DFT results

When Cu$_{2}$S$_{3}$SeSi in P1, No. 1 is calculated with PET-OMAD-S (machine-learned potential), the energy of formation is -0.34 eV per atom.
We ran DFT-r2SCAN on Cd$_{6}$STe$_{5}$ in P$\bar{3}$m1, No. 164 and found that its calculated band gap is 0.00 eV.